DFT results

Formula; Space group; Case; Theory; Computed smallest direct gap [eV]
Fr2NiCl6; Fm-3m; (110) surface, 10.9 Å film; HISS+SOC; 2.452